Formula, System, Theory, Remark, Mean energy of the second-lowest majority-spin Ce f level in the conduction band (above the valence band edge) [eV], Bottom of the second-lowest majority-spin Ce f level in the conduction band (above the valence band edge) [eV], Top of the second-lowest majority-spin Ce f level in the conduction band (above the valence band edge) [eV], Filling of the second-lowest majority-spin Ce f level in the conduction band [%], Share on Ce of the second-lowest majority-spin Ce f level in the conduction band [%]
MgZnO2 (Pmc21) with Ce on 6.25% of the Zn sites (1.3×10²¹ cm⁻³), "ordered alloy, periodic array of neutral dopants, at the undoped r2SCAN lattice, no spin-orbit coupling", DFT-r2SCAN, "not checked against measurements; dopant states pin the Fermi level, so the carrier count is an estimate", 4.83, 4.29, 5.33, 0.0, 88
Ce_Ga-doped α-Ga₂O₃ (R-3c) at 3.12% Ga-site occupancy (1.3×10^21 cm^-3), "periodic array of neutral dopants, at the undoped r2SCAN lattice, no spin-orbit coupling", DFT-r2SCAN, "not checked against measurements; dopant states pin the Fermi level, so the carrier count is an estimate; the valence band edge is ill-defined", 5.33, 5.25, 5.46, 0.0, 90